| compound | space group | case | theory | result |
|---|---|---|---|---|
| Ru | P63/mmc | solute Co on the (0001) surface, unreconstructed, with the A step (close-packed, with a square microfacet), on the vicinal (01-19) surface with terraces 10.5 Å wide on average, between A and B steps in turn, one Co per 8.1 Å of step, with Co as an adatom on the terrace, in an hcp hollow | RPBE on rescaled PBEsol geometries | local magnetic moment on Co 1.7 μB |
| TiSi$_2$ (titanium disilicide) | Fddd | Co diffusing by the vacancy mechanism, starting from Co on Si's site and a vacancy of Si, whose lowest pair has Co moved to Ti's site, axes a < b < c | RPBE on r2SCAN geometries | magnetic moment of Co at the transition state 0 μB |